| compound | system | method | remark | potential energy V (zero for the slab at rest with the projectile far away) [eV] |
|---|---|---|---|---|
| bare α-quartz SiO2(0001), closed by siloxane bridges | one impact of a neutral 25 eV Ar atom, incident along the normal, aimed at a point 0.1 Å from the highest Si atom, on a line that passes 1.57 Å from O at the top and 1.51 Å from O 0.1 Å below the top, slab at 0 K, at the moment of the greatest force on the projectile | RPBE on r2SCAN geometries | not checked against measurements; one trajectory, not a mean | 16.57 |